Calculated properties

- Rh3Pt4 (space group Immm, #71), under 4 GPa pressure: r²SCAN DOS near E_F (about ±0.2 eV) 1.689 states/eV per atom
- VSSe (space group Cm, #8): rev-vdW-DF2 DOS near E_F (about ±0.2 eV) 0.585 states/eV per atom, electron spin polarization in an energy window around E_F -35.08 %, maximum site-projected spin moment 0.714 μ_B
- Y3Ni2Ag3 (space group P-62m, #189), (0001) in-plane biaxial strain of -2%: r²SCAN (remark: doubtful: the average over energy may be far from the value at the Fermi level itself, and can even change the other way) DOS near E_F (about ±0.2 eV) 0.653 states/eV per atom
- Pd3Cu2 (space group R-3m, #166), in the Ni3Cu2 lattice: r²SCAN DOS near E_F (about ±0.2 eV) 0.703 states/eV per atom
- Ni8N (space group Fm-3m): LAK DOS near E_F (about ±0.2 eV) 0.982 states/eV per atom, electron spin polarization in an energy window around E_F -72.61 %, maximum site-projected spin moment 0.850 μ_B
- VAl8 (space group I4/mmm, #139): PBEsol+SOC DOS near E_F (about ±0.2 eV) 0.610 states/eV per atom, maximum site-projected spin moment 0.710 μ_B, maximum absolute local orbital moment 0.011 μ_B
- LaPdCuZn (space group R3m, #160), (0001) in-plane biaxial strain of -0.5%: r2SCAN+rVV10 DOS near E_F (about ±0.2 eV) 0.574 states/eV per atom, average Fermi velocity 5.180 10⁵ m/s, strain energy 0.454 meV atom⁻¹, average of the two in-plane principal stresses (tension taken as positive) -0.689 GPa
- SrZn5 (space group F-43m, #216): DFT-LDA DOS near E_F (about ±0.2 eV) 0.378 states/eV per atom